Simulation summary

Task: estimate the HISS result for Sn replacing In, plus added H, near the interface of an amorphous HfO2 layer on amorphous In2O3 (0.3 angstroms inside the In2O3 (amorphous) from interface 1) (remark: one site in one model; one charge is only metastable; its depth differs with its charge; the same calculation in HSE06 missed its lab check).
Answer: ε(+2/+1) − E_VBM, a-In2O3 4.59 eV